Simulation summary

crystal & space group & theory & result \\
\hline
GeO$_{6}$Si$_{2}$ & C222, No. 21 & DFT-HSE06 & theoretical minimum direct band gap 6.610 eV \\
MgZn2S3 & P3m1 & DFT (LDA) & ΔH$_{f}$ -1.09 eV atom⁻¹ \\